Calculated properties

1. tetragonal HfCuGe2(100) in P4/nmm, 5.6 Å film: PBEsol DOS near E_F (about ±0.2 eV) 0.677 states/eV per atom